Within a mean-field microkinetic model on optB88-vdW//rev-vdW-DF2 (worse than guessing on published processes), thermal ALD of CoSi2 on Co/Si-terminated CoSi2(110) from Co(iPr-amd)2, then SiH4, then H2 (doses: 10 Pa for 2 s then 100 Pa for 10 s then 100 Pa for 10 s, with 5 s purges, iPr-amd: N,N'-diisopropylacetamidinate) (remark: this model missed its lab check; the precursor already loosens a ligand as it lands; the model has no sink for the precursor's carbon, so any that stays limits growth) is found to have a lower bound of the atomic layer deposition temperature window, scanned over 50–400 °C of 400 °C. Within a mean-field microkinetic model on optB88-vdW//rev-vdW-DF2 (worse than guessing on published processes), thermal ALD of Ir on Ir(111) from Ir(CH2CHCH2)(CO)3, then O2, then NH3 (doses: 10 Pa for 2 s then 100 Pa for 10 s then 100 Pa for 10 s, with 5 s purges) (remark: this model missed its lab check; the model has no sink for the precursor's carbon, so any that stays limits growth; near this end, growth that counts as self-limited may still rise with the dose) is found to have a lower bound of the atomic layer deposition temperature window, scanned over 50–400 °C of 175 °C. Within a mean-field microkinetic model on rev-vdW-DF2 (worse than guessing on published processes), thermal ALD of Co on Co(0001) from CoCp(CO)2, then H2O (doses: 10 Pa for 2 s then 100 Pa for 10 s, with 5 s purges) (remark: this model missed its lab check; may miss an oxide, with no Hubbard U; the model has no sink for the precursor's carbon, so any that stays limits growth; rests on which adsorbates are assumed to crowd each other; the precursor may go on decomposing, so the real window may end far lower; the film may be impure) is found to have a lower bound of the atomic layer deposition temperature window, scanned over 50–400 °C of 275 °C. Within a mean-field microkinetic model on RPBE//rev-vdW-DF2 (worse than guessing on published processes), thermal ALD MoSi2 from MoCl4 + SiH4 (in that order) on Mo/Si-terminated tetragonal MoSi2(110) (doses: 10 Pa for 2 s then 100 Pa for 10 s, with 5 s purges) (remark: this model missed its lab check; a dose's limit may be the assumed depth at some temperatures) is found to have a lower bound of the atomic layer deposition temperature window, scanned over 50–400 °C of 150 °C and an upper temperature limit of the ALD window (scanned from 50 to 400 °C) of 400 °C. Within a mean-field microkinetic model on rev-vdW-DF2 (worse than guessing on published processes), the Cu(acac)2/H2 thermal ALD process for Cu on Cu(111) (doses: 10 Pa for 2 s then 100 Pa for 10 s, with 5 s purges, acac: acetylacetonate) (remark: this model missed its lab check; the precursor already loosens a ligand as it lands; the model has no sink for the precursor's carbon, so any that stays limits growth; the precursor may go on decomposing, so the real window may end far lower; the window has gaps) is found to have a lower bound of the atomic layer deposition temperature window, scanned over 50–400 °C of 50 °C. Within a mean-field microkinetic model on r2SCAN+rVV10//rev-vdW-DF2 (worse than guessing on published processes), thermal ALD of Ni on Ni(111) from Ni(CH2CHCH2)Cp, then NH3, then H2 (doses: 10 Pa for 2 s then 100 Pa for 10 s then 100 Pa for 10 s, with 5 s purges) (remark: this model missed its lab check; the model has no sink for the precursor's carbon, so any that stays limits growth) is found to have a lower bound of the atomic layer deposition temperature window, scanned over 50–400 °C of 250 °C. Within a mean-field microkinetic model on optB88-vdW//rev-vdW-DF2 (worse than guessing on published processes), thermal ALD of W on W(110) using W(C6H6)2 and O3 (doses: 10 Pa for 2 s then 100 Pa for 10 s, with 5 s purges) (remark: this model missed its lab check; the growth of metal is probably false, as such processes give oxides; the model has no sink for the precursor's carbon, so any that stays limits growth; saturation is unsure, as dense layers rebuild the surface) is found to have a lower bound of the atomic layer deposition temperature window, scanned over 50–400 °C of 375 °C. thermal ALD of Pt on Pt(111) from Pt(MeCp)(CH3)3, then HI, then H2 (doses: 10 Pa for 2 s then 100 Pa for 10 s then 100 Pa for 10 s, with 5 s purges) was studied in a mean-field microkinetic model on r2SCAN+rVV10//rev-vdW-DF2 (worse than guessing on published processes) (remark: this model missed its lab check; the model has no sink for the precursor's carbon, so any that stays limits growth; the window has gaps), where its lower bound of the atomic layer deposition temperature window, scanned over 50–400 °C equals 300 °C.